Computed values

According to PBEsol+DMFT, ScNbP [Pnma] has a largest screened d-shell local moment in the paramagnetic phase of 0.073 μB, a largest instantaneous d-electron local moment of 1.720 μB and a quasiparticle mass enhancement of 1.048. According to PBEsol+DMFT, Ta₅Nb₄Pd [P4/mmm] has a largest screened d-shell local moment in the paramagnetic phase of 0.124 μB and a largest instantaneous d-electron local moment of 1.739 μB.